| Compound | Symmetry | Theory | Remark | Result |
|---|---|---|---|---|
| Sn4Se7S | P3m1 | r2SCAN+D3(BJ) | - | reciprocal of the direction-averaged inverse hole effective mass 0.597 mₑ; highest phonon frequency at q = 0 for the cell used in the calculation 289.1 cm-1; alloy formation enthalpy from the P-3m1 parent compounds SnS2 and SnSe2 3.301 meV/atom |
| Sc4AlInN6 (scandium aluminum indium nitride) | Cmmm, #65 | GGA-PBE | doubtful | reciprocal of the direction-averaged inverse hole effective mass 0.504 mₑ |
| YScTaNbO8 | P2, #3 | GGA-PBEsol | doubtful | reciprocal of the direction-averaged inverse hole effective mass 2.362 mₑ |
| BaSrTiSnO6 | Pmm2 | DFT-LDA | doubtful | reciprocal of the direction-averaged inverse hole effective mass 1.077 mₑ |